Simulation summary

With r²SCAN, we obtain for trigonal MoP3TaW (P3m1, No. 156) a density of states within about 0.4 eV of the Fermi level of 0.398 states/eV per atom.

Calculations on Cl substituting for N in Hf4C3N (P4/mmm) (under +1.6% of biaxial strain in the (001) plane, 1 in 4) with GGA-PBE yield a density of states within about 0.4 eV of the Fermi level of 0.191 states/eV per atom.

With LDA, we obtain for monoclinic AsRhSe3 (C2/m, No. 12) a density of states within about 0.4 eV of the Fermi level of 0.175 states/eV per atom.

With r²SCAN, we obtain for monoclinic As4P (Cm, No. 8) a density of states within about 0.4 eV of the Fermi level of 0.117 states/eV per atom.

With GGA-PBEsol, we obtain for tetragonal AgSeTe2 (I4/mmm, No. 139) a density of states within about 0.4 eV of the Fermi level of 0.406 states/eV per atom and a highest zone-centre vibration of the computed cell of 152.1 cm⁻¹.

With LDA, we obtain for a neutral Ti vacancy (next to 6 Te) in Ti3Se4Te2 (P-3m1) (36-atom cell) a density of states within about 0.4 eV of the Fermi level of 0.465 states/eV per atom.

Calculations on a Cd-for-Al substitution (3-fold site) in trigonal AlGa2N2P (P3m1, No. 156) (1-in-6 replacement) with GGA-PBEsol yield a density of states within about 0.4 eV of the Fermi level of 0.063 states/eV per atom.

Calculations on a neutral Ge monovacancy (site 2 of 2) in trigonal Ge2InSbTe5 (P3m1, No. 156) (calculated in a cell of 36 atoms) with optB88-vdW (remark: doubtful: the average over energy may be far from the value at the Fermi level itself, and can even change the other way) yield a density of states within about 0.4 eV of the Fermi level of 0.345 states/eV per atom.

Calculations on a neutral Ti monovacancy in orthorhombic PdSi2Ti (Pmn2_1, No. 31) (calculated in a cell of 32 atoms) with r²SCAN yield a density of states within about 0.4 eV of the Fermi level of 0.403 states/eV per atom.

With r²SCAN, we obtain for orthorhombic Cu2Y (Imma, No. 74) a density of states within about 0.4 eV of the Fermi level of 0.611 states/eV per atom.

Calculations on a Ti-for-Hf substitution in trigonal C3HfNbTa (P-3m1, No. 164) (1-in-6 replacement) with WC yield a density of states within about 0.4 eV of the Fermi level of 0.282 states/eV per atom.

With AM05, we obtain for Cl substituting for O (next to 3 Pt) in IrPtO4 (P-3m1) (under -1.6% of biaxial strain in the (0001) plane, 25% Cl) a density of states within about 0.4 eV of the Fermi level of 0.932 states/eV per atom.

Calculations on 1T-Se2Ti (at a (0001) biaxial strain of -3.6%) with r²SCAN yield a density of states within about 0.4 eV of the Fermi level of 0.291 states/eV per atom.

With r²SCAN, we obtain for a Br-for-Te substitution (next to 3 W) in hexagonal TaTe4W (P-6m2, No. 187) (6.25% Br-doped, under -3% (0001) epitaxial strain) (remark: doubtful: the cells may differ in a second way, such as a distortion that only some of them made, so their differences needn't come from the stated change) a density of states within about 0.4 eV of the Fermi level of 0.485 states/eV per atom.

Calculations on In4GaSb5 (Cm) with GGA-PBEsol yield a density of states within about 0.4 eV of the Fermi level of 0.044 states/eV per atom.

With SCAN, we obtain for a neutral O interstitial in HfMoN2 (P-6m2) (36-atom cell) a density of states within about 0.4 eV of the Fermi level of 0.410 states/eV per atom.

Calculations on a Bi-for-Mo substitution in a sheet of MoTe2 (8.33% Bi doping) with GGA-PBEsol yield a density of states within about 0.4 eV of the Fermi level of 0.395 states/eV per atom.

Calculations on La2Au6SnSiAl2 (C2/m) with r²SCAN yield a density of states within about 0.4 eV of the Fermi level of 0.357 states/eV per atom.

With GGA-PBE, we obtain for a neutral Si vacancy (site 6 of 6) in Si6CGe5 (P3m1) (36-atom cell) a density of states within about 0.4 eV of the Fermi level of 0.162 states/eV per atom.

As measured, GaMn3N (cubic, Pm-3m) has an ordered moment of 2.34 μB (for Mn, 4.2 K). Calculations on cubic GaMn3N (Pm-3m, No. 221) with GGA-PBEsol yield a density of states within about 0.4 eV of the Fermi level of 0.774 states/eV per atom, a spin polarisation near the Fermi level of -16.34 % and a largest spin moment on one atom of 0.958 μB.

Calculations on tetragonal Al9Nb3Ti4 (P4/mmm, No. 123) with r²SCAN yield a density of states within about 0.4 eV of the Fermi level of 0.582 states/eV per atom.

With PW91, we obtain for a N-for-O substitution (site 2 of 5) in monoclinic HfO5W (Pm, No. 6) (10% N doping) (remark: doubtful) a density of states within about 0.4 eV of the Fermi level of 0.332 states/eV per atom.

With GGA-PBEsol, we obtain for a neutral As-on-Ti antisite in BaTi2As2O (P4/mmm) (24-atom cell) a density of states within about 0.4 eV of the Fermi level of 0.543 states/eV per atom.

Calculations on a neutral P antisite on the In site in orthorhombic AsIn2PPt10 (Pmmm, No. 47) (calculated in a cell of 28 atoms) with LDA yield a density of states within about 0.4 eV of the Fermi level of 0.317 states/eV per atom.